DFT results

r2SCAN+rVV10 run on tetragonal BeSb2 in I4_1/amd, #141 finished: ΔEf = 0.01 eV per atom